DFT results

ωB97X-D3(BJ) run on gaseous PN, name: phosphorus mononitride finished: P–N separation = 1.473 Å